First-principles data

1. gaseous SeI3, name: selenium triiodide: CCSD(T)//ωB97X-D3(BJ) (remark: not checked against measurements) vertical ionization potential 7.95 eV, adiabatic ionization energy 7.50 eV, adiabatic electron affinity 3.81 eV
2. iridium monosilicide (IrSi) [Pnma], migration of the C interstitial, highest saddle point for diffusion in the (100) plane, C coordinated by 2 Si and 2 Ir: DFT-r2SCAN net Bader charge of carbon -1.39 e, Bader atomic volume of carbon 10.3 Å3
3. tetragonal strontium titanate [I4/mcm], Al-for-Ti substitution, charge 0, spin 1/2, about C1 symmetry, nucleus: Sr with 12 O at 2.65 to 2.86 Å, 2.79 Å from the atom with the most spin, mean of 2 alike: DD-PBE0 on HSE06 geometries (remark: this charge is never the stable one; some of the distortion may be the host's own) ⁸⁷Sr quadrupole coupling e²Qq/h 7.63 MHz, Voronoi spin population of the atom -0.002 electrons
4. monoclinic hafnium oxide [P21/c], complex of a C-for-O substitution and a C-for-O substitution, charge -1, spin 1/2, on the O site with 4 Hf at a mean 2.20 Å and the O site with 3 Hf at a mean 2.08 Å, about C1 symmetry, nucleus: Hf with 6 O at 2.10 to 2.20 Å and 1 C at 2.35 Å, 2.93 Å from the atom with the most spin: PBEsol on HSE06 geometries Voronoi spin population of the atom 0.060 electrons
5. Si(111):H with a single H on every topmost Si atom, C atom (in C3H9Si; bonded to 3 H and Si; one of 3 alike) of the adsorbed product of the step Si-H* + SiMe3(NMe2) → Si-SiMe3* + HNMe2, adsorption density 0.87 nm⁻²: r2SCAN ΔSCF on r2SCAN+rVV10 geometries (remark: its lab check passed, but had no case like this; the product may have lower forms) EB(C 1s) (adsorbate-free surface E_vac = 0, calibrated to one experimental line) 288.73 eV
6. hydroxylated (0001) surface of α-quartz SiO2 (geminal silanols, 9.7 OH/nm²), ordered monolayer of the silanetriol C11H26O4Si (O-H* + R-Si(OH)3 → O-Si(OH)2R* + H2O, R = 11-hydroxyundecyl), areal density 3.25 nm⁻², 2-molecule supercell: rev-vdW-DF2 (remark: this kind of calculation missed its lab check; such changes were mostly too negative; the silanes aren't cross-linked; includes a rearrangement of the surface) change in work function after coating, taken as the vacuum-level step with band bending neglected -0.45 eV
7. non-crystalline InGaZnO4 formed by cooling at 270 kelvin per picosecond, O atom (neighbours Ga at 1.98 Å (which has 6 O), Ga at 1.99 Å (4 O), In at 2.26 Å (5 O), In at 2.47 Å (5 O); 2.49 Å from the defect) at an O vacancy holding one H (charge -1; as H on metal; the missing O was bonded to 1 In, 1 Ga and 2 Zn; nearest metals Ga at 1.9 Å, In at 2.2 Å, Zn at 2.2 Å, Zn at 2.7 Å and Zn at 3.6 Å): r2SCAN ΔSCF (remark: not checked against measurements; a learned potential made the glass; it may ionize in a larger cell; metals trap two of the electrons, and in HSE06 such forms are almost never as stable as charge +1; without the cell's charged background, about 0.2 eV higher per unit of positive charge) ΔBE(O 1s) relative to the O mean in the defect-free film -0.39 eV
8. clean (110) surface of NiAl, surface Al atom (bonded to 6 Ni and 2 Al, and to F of the adsorbate; 0.2 Å above the adsorbate-free surface's top heavy atom; one of 2 alike) beside intact adsorbed TiF4, adsorption density 1.08 nm⁻²: r2SCAN ΔSCF on r2SCAN+rVV10 geometries (remark: its lab check passed, but had no case like this; its calibration, in a metal, may not carry over) Al 2p3/2 BE (vs. EF, one-point calibration to experiment) 73.00 eV
9. a-InGaZnO (In:Ga:Zn = 1:3:6), O atom (bonded to 1 In and 2 Ga at 1.83 to 2.13 Å), defect-free, melt-quenched sample 2: HSE06 on r2SCAN geometries (remark: such values missed their lab check; a learned potential made the glass) NQCC C_Q for ¹⁷O 4.84 MHz
10. dissociative ionization of gas-phase TiF4(CO) by electron impact to give TiF3(CO)⁺ + F + 2e⁻: ωB97M-V//ωB97X-D3(BJ) (remark: not checked against measurements) thermochemical threshold at 0 K 13.71 eV
11. bixbyite indium oxide [Ia-3], As-for-In substitution, In position of site symmetry S6, defect charge +2: DFT-HSE06 distance between As and its 6 nearest O neighbours 1.88 angstrom, spring constant along the As–O axis for each of the 6 nearest O atoms 4.6 eV/Å²
12. isolated Na⁰–Xe⁰ atom pair, lowest-lying state found, measured from the free-atom dissociation limit: scalar-relativistic ωB97M-V (remark: not checked against measurements) pair interaction energy at an interatomic distance of 0.2 Å 10458.7 eV, pair interaction energy at an interatomic distance of 0.25 Å 6452.9 eV, pair interaction energy at an interatomic distance of 0.3 Å 4295.9 eV, pair interaction energy at an interatomic distance of 0.4 Å 2129.4 eV, pair interaction energy at an interatomic distance of 0.45 Å 1541.9 eV, pair interaction energy at an interatomic distance of 0.5 Å 1144.6 eV
13. surface-bound CH3NH2 on silicon-terminated tetragonal WSi2(112): detailed balance with unit sticking on rev-vdW-DF2 (remark: this method missed its lab check on binding energies) common logarithm of the desorption rate coefficient k_des in s⁻¹ at 200 °C 4.0, common logarithm of the desorption rate coefficient k_des in s⁻¹ at 300 °C 6.2, common logarithm of the desorption rate coefficient k_des in s⁻¹ at 400 °C 7.7
14. isolated Ga atom on substrate-free 1H-WS2 single layer with a through-thickness S divacancy, one S atom missing from each face at the same lateral site: rev-vdW-DF2 on r2SCAN+rVV10 geometries (remark: not checked against measurements) cross-layer diffusion barrier starting at the landing site 3.88 eV
15. a-Al2O3 with an OH site density of 7.2 sites/nm², reaction O-[C4H12NSi]* + WF6 → O-WF5* + [C4H12NSi]F at a full inhibitor layer of bis(dimethylamino)dimethylsilane (bound by SiMe2(NMe2)2 + H* → SiC4H12N* + C2H7N; 1.8 per nm²), 1.11 nm² supercell, gas pressure 10 Pa: transition-state theory on r2SCAN+rVV10 (remark: not checked against measurements; an unconfirmed saddle; one patch of a glass that a learned potential made; the slab has a lower form; with estimated vibrations) log10 of the prefactor of the reaction from the adsorbed state in s⁻¹ at 400 °C 11.8, log10 of the rate constant from the adsorbed state in s⁻¹ at 400 °C 2.5
16. a-TiO2 with an OH site density of 4.1 sites/nm², reaction O-H* + SiMe3(NMe2) → O-SiMe3* + HNMe2 (SiMe3(NMe2) = (dimethylamino)trimethylsilane), simulation cell cross-section 1.46 nm²: r2SCAN+rVV10 (remark: not checked against measurements; one patch of a glass that a learned potential made) reaction energy before product desorption, relative to the separated reactants -1.62 eV, energy of the separated products relative to the separated reactants -1.23 eV, desorption energy E_des of the gas-phase product 0.40 eV
17. gas-phase dissociative ionization e⁻ + Y(MeCp)3 → Y(MeCp)2⁺ + MeCp + 2 e⁻: ωB97M-V//ωB97X-D3(BJ) (remark: not checked against measurements) thermochemical threshold at 0 K 8.65 eV
18. decomposition of chemisorbed or physisorbed SiH2Cl to surface-bound SiHCl and H on Co/Si-terminated CoSi(100): RPBE//rev-vdW-DF2 (remark: not checked against measurements) ΔrE for separately adsorbed species 0.22 eV
19. V3CAs [Cmcm], r2SCAN structure, axes a < c < b: LAK specific Sharvin conductance, (001) plane 0.610 ×10¹⁵ S/m², specific Sharvin conductance, (100) plane 0.624 ×10¹⁵ S/m², specific Sharvin conductance, (010) plane 0.458 ×10¹⁵ S/m², specific Sharvin conductance, (110) plane 0.612 ×10¹⁵ S/m², specific Sharvin conductance, (101) plane 0.653 ×10¹⁵ S/m², specific Sharvin conductance, (011) plane 0.595 ×10¹⁵ S/m²
20. polar o-HfO2 with 6.25% of the cations replaced by Fe and 1.56% of the O sites left vacant as compensation, cell relaxed to zero stress, single Hf30Fe2O63 SQS, lowest-energy polarization inversion path found with no imposed uniformity, 32 f.u.: r2SCAN+rVV10 transition-state volume per cation 32.70 Å3, calculated bandgap (at the transition state) 2.0 eV
21. Si on In's site with added H near the interface of amorphous HfO2 on amorphous In2O3, 3.1 Å into the amorphous In2O3 from interface 1: HISS (remark: one site in one model; shallow levels aren't counted; includes a wider rearrangement of the stack) stable charge state at the VBM of amorphous In2O3 4 e, charge state of lowest formation energy at the conduction band minimum of amorphous In2O3 2 e
22. zinc-blende aluminum arsenide, Ge-for-As substitution, -1 charge state, excluding phonon scattering by free carriers: PBEsol (partly with r2SCAN force constants) + T-matrix and Boltzmann transport (remark: the same calculation in r2SCAN missed its lab check on dopants that give free carriers; the defect's scattering is probably a little low; the change in the bonds probably reaches beyond the atoms calculated) κ_lat(300 K) at a defect concentration of 1×10¹⁷ cm⁻³ 70.5 W/m·K, kL (300 K, defect conc. 1e18 cm⁻³) 70.4 W/m·K, κph (T = 300 K, n_def = 1 × 10¹⁹ cm⁻³) 69.1 W/m·K, phononic thermal conductivity at 300 K with 1 × 10²⁰ defects per cubic centimeter 60.3 W/m·K, 300 K lattice thermal conductivity at a defect density of 1E21 cm-3 36.6 W/m·K
23. short-circuited ZrN(111)/Al0.67Sc0.33N(0001)/ZrN(111) capacitor with a wurtzite film and N-terminated electrodes, single-domain film of 8 cation layers, zigzag-chain ordering of the minority cation, abrupt interfaces, rocksalt ZrN coherently strained to the film: r2SCAN+rVV10 (remark: this method missed its lab check; an electrode reconstructed; includes any change in the interface's bonding) change in electron barrier height on polarisation reversal (pointing away from the electrode minus towards it) 0.79 eV, thick-film-scaled change in the interfacial barrier EC − EF on ferroelectric switching (P away from minus toward the electrode) 0.84 eV, effective screening length of the metal–ferroelectric interface 0.035 angstrom
24. a-Si3N4 with 4.3 NH2/nm² and 4.3 NH/nm², reaction N-H* + MoCl5 → N-MoCl4* + HCl at a full inhibitor layer of pinacolborane (bound by HBpin + H* → BC6H12O2* + H2; 1.7 per nm²), less one molecule per cell,, 1.16 nm² supercell, gas pressure 10 Pa: transition-state theory on HSE06-D3(BJ)//r2SCAN+rVV10 (remark: not checked against measurements; its edge-sharing tetrahedra may be unusually reactive; one patch of a glass that a learned potential made; the slab has a lower form; with estimated vibrations) Arrhenius parameter Ea for the rate constant from the adsorbed state at 400 °C 0.44 eV, log10 of the rate constant from the adsorbed state in s⁻¹ at 400 °C 9.9, log10(k_−1/s⁻¹) for the reverse step at 400 °C 9.2, log10 of the probability of reaction per gas-surface collision at 400 °C 0.0
25. GaN(0001) surface with 75% of the surface Ga sites terminated by OH and 25% by H2O, band of the O-H stretch of OH bonded to Ga (3 modes per cell), supercell cross-section 1.0 nm²: r2SCAN+rVV10 (remark: not checked against measurements; the slab has an unscreened polarization field) surface-normal component of the infrared intensity per cell 21 km/mol
26. gaseous CF3CHO, name: trifluoroacetaldehyde: binary-encounter-Bethe (BEB) theory on Hartree-Fock orbitals with an ωB97M-V threshold (remark: not checked against measurements) total electron ionization cross section at 100 eV 7.06 Å², total electron ionization cross section at 200 eV 6.54 Å², total electron ionization cross section at 500 eV 4.34 Å², total electron ionization cross section at 1000 eV 2.77 Å²
27. copper dialuminide (CuAl2) [I4/mcm], (101) surface plane, outer planes as cut: Cu/Al/Al/Cu at depths of 0.0/0.3/1.5/1.9 Å, axes: 6.0 × 6.0 × 4.9 Å: RPBE//rev-vdW-DF2 (remark: not checked against measurements) vacuum work function 4.1 eV
28. H⁺ release from aqueous [WO(OH)2(H2O)3]⁺ to form dissolved [WO(OH)3(H2O)2]: ωB97M-V/SMD//B3LYP-D4 with no outer waters and a literature proton hydration energy (remark: this method missed its lab check; the method's mean absolute error on like measurements is 4.1 log units) negative base-10 logarithm of the acid dissociation constant at 25 °C -2.3, standard Gibbs free energy of reaction at 25 °C -12.9 kJ/mol
29. 4H-silicon carbide [P63mc], complex of a H interstitial and a C self-interstitial, 4H polytype, charge 0, spin 1/2, about Cs symmetry, nucleus: Si with 4 C at 1.77 to 1.89 Å, 1.77 Å from the atom with the most spin: DD-PBE0 on HSE06 geometries Voronoi spin population of the atom 0.010 electrons
30. CH3C(C)C(CH2)CH2* + O* → CH3C(C)C(CH)CH2* + OH* step on the (10-15) surface of Ru: harmonic transition-state theory on r2SCAN+rVV10//rev-vdW-DF2 (remark: the same calculation in rev-vdW-DF2 missed its lab check on barriers; a much lower path may exist) log10 of the forward rate constant in site⁻¹ s⁻¹ at 200 °C and unit coverages -7.5, log10 of the forward rate constant in site⁻¹ s⁻¹ at 300 °C and unit coverages -3.9, log10 of the forward rate constant in site⁻¹ s⁻¹ at 400 °C and unit coverages -1.4, lg(k_rev/s⁻¹) at 300 °C, site-normalised, unit coverages -0.1
31. perovskite-type SrTiO3 in which barium replaces 3 of the strontium atoms in 4 formula units, lowest arrangement found, (110) film at +2% biaxial strain, space group Pm, pseudocubic axes a ≤ b, single domain at 0 K and fixed strain: r2SCAN+rVV10 with PBEsol's Born charges and ε∞ (remark: this method missed its lab check; for one orientation of the dopants; the cell is polar, so this may be a frozen ferroelectric's response; omits the quantum motion that keeps real SrTiO3 non-polar) lowest eigenvalue of ε(0) 25.2, intermediate principal static dielectric constant 53.3, largest principal component of the total (electronic + ionic) static dielectric tensor 54.6
32. BaPdSi [P213], cell and coordinates from the r²SCAN meta-GGA: HSE06 + Boltzmann transport with a constant mean free path (remark: the same calculation in r2SCAN missed its lab check) apparent carrier concentration from the magnitude of the mean Hall coefficient at 295 K 0.403 ×10²² cm⁻³, ratio of Hall mobility to mean free path (in nm) at 295 K 3.35 cm2/V·s